{"formula": "clean tungsten (110) surface", "case": "reaction [C2H3O2]* + Mo(cht)(CO)3 → [C2H3O2]Mo(cht)(CO)2* + CO (Mo(cht)(CO)3 = tricarbonyl(cycloheptatriene)molybdenum) at a full inhibitor layer of acetic acid (bound by AcOH → C2H3O2* + ½ H2; 7.4 per nm²), less one molecule per cell,, lateral cell area 1.48 nm², under 10 Pa of gas", "xc": "transition-state theory on r2SCAN+rVV10", "remark": "not checked against measurements; a lower path may exist; from a constrained structure, not a true saddle; with estimated vibrations", "lg(r_net / s⁻¹) per site, competing pathways excluded, T = 150 °C": -23.6, "lg(r_net / s⁻¹) per site, competing pathways excluded, T = 250 °C": -20.0, "lg(r_net / s⁻¹) per site, competing pathways excluded, T = 350 °C": -17.5}
{"formula": "H-occupied O vacancy in amorphous In-Zn oxide with In:Zn = 5:1", "case": "averaged over 5 sites surrounded by 4 In", "xc": "HSE06", "remark": "a learned potential made the glass; not checked against measurements; in r2SCAN it would probably ionise first at some sites", "lowest Eb, metal-bound H → OH, single hop, charge +1 [eV]": 1.16}
{"formula": "isolated system of one neutral indium atom and one neutral lanthanum atom", "case": "energetically most favorable electronic state identified", "xc": "scalar-relativistic r2SCAN", "energy separation of the two lowest-lying electronic configurations found at an internuclear distance of 2 Å [eV]": 0.39, "energy separation of the two lowest-lying electronic configurations found at an internuclear distance of 2.2 Å [eV]": 0.17, "energy separation of the two lowest-lying electronic configurations found at an internuclear distance of 2.4 Å [eV]": 0.09, "energy separation of the two lowest-lying electronic configurations found at an internuclear distance of 2.6 Å [eV]": 0.16, "energy separation of the two lowest-lying electronic configurations found at an internuclear distance of 2.8 Å [eV]": 0.18}
{"formula": "a-Ga2O3", "case": "Ga atom (with a share of the trapped electrons; neighbours O at 1.90, 1.93, 2.05 and 2.19 Å; nearest metal Ga at 2.36 Å; 1.92 Å from the defect) at an O vacancy holding one H (charge -1; as H on metal; the missing O was bonded to 3 Ga; nearest metals Ga at 1.7 Å, Ga at 1.9 Å, Ga at 2.2 Å, Ga at 2.7 Å and Ga at 3.2 Å)", "xc": "LAK ΔSCF on r2SCAN geometries", "remark": "not checked against measurements; a learned potential made the glass; metals trap two of the electrons, and in HSE06 such forms are almost never as stable as charge +1; without the cell's charged background, about 0.2 eV higher per unit of positive charge", "XPS chemical shift ΔEb of the Ga 2p level relative to its mean in the defect-free film [eV]": -0.75}
{"formula": "clean ruthenium (0001) surface", "case": "bis(ethylcyclopentadienyl)ruthenium adsorbed on a full inhibitor layer of trichloro(propyl)silane (bound by Si(nPr)Cl3 → SiC3H7Cl* + 2 Cl*; 1.3 per nm²), lateral cell area 1.57 nm², under 10 Pa of gas", "xc": "transition-state theory on optB88-vdW//r2SCAN+rVV10", "remark": "not checked against measurements; with estimated vibrations", "log10(θ) at adsorption-desorption equilibrium for the intact molecule, 250 °C, reactions ignored": 0.0}
{"formula": "α-SnO", "sg": "P4/nmm", "case": "Na on Sn's site", "xc": "r2SCAN+rVV10 with HSE06 band edges", "remark": "this method missed its lab check", "q_max (stable charge states) [e]": 0.00, "q_min (lowest stable charge state) [e]": -1}
{"formula": "wurtzite-type Al0.67Sc0.33N doped with calcium on 8.33% of the cation sites and oxygen on 8.33% of the anion sites", "case": "zero pressure, single Al28Sc16Ca4N44O4 SQS realization, uniform (no nucleation or domain walls) switching through the layered hexagonal structure", "xc": "r2SCAN", "remark": "the same calculation in r2SCAN+rVV10 missed its lab check; real films switch at far lower fields", "forward-switching intrinsic Ec, from the steepest gradient of the energy–polarization path [MV/cm]": 14.5, "intrinsic coercive field for backward switching, from the steepest slope of the energy path [MV/cm]": 13.8}
{"formula": "one hydrogen atom at an oxygen vacancy site in amorphous InGaZnO4 with a low density of 4.75 g/cm³", "case": "0 charge state, H–Ga and H–In bond lengths 1.63 and 1.89 Å, shortest H···O distance 2.72 Å", "xc": "r2SCAN", "remark": "a learned potential made the glass", "Bader charge of H [e]": -0.44}